Simulation summary

NaGdCd10O8S4 (P1) / r²SCAN / ρ_calc 5.67 g/cc / signed distance to the hull of all other phases (positive above) 135 meV atom⁻¹ / cohesive energy per atom 3.35 eV atom⁻¹